Compound, Space group, Functional, Formation energy per atom [eV per atom]
trigonal ScTiTaO6, #163, PBEsol, -3.19